When an In atom (bonded to 5 O; 3.90 Å from the defect) at an O vacancy holding one H (charge -1; as H on metal; the missing O was bonded to 2 In, 1 Ga and 1 Zn; nearest metals In at 1.3 Å, In at 2.1 Å, Ga at 2.3 Å, Zn at 2.7 Å and Ga at 3.4 Å) in amorphous InGaZnO4 (cooled at 3 K/ps) is calculated with HSE06 on r2SCAN geometries (remark: such values missed their lab check, which had only other elements; a learned potential made the glass; metals trap two of the electrons, and in HSE06 such forms are almost never as stable as charge +1), the ¹¹⁵In NQCC (C_Q) is -257 MHz.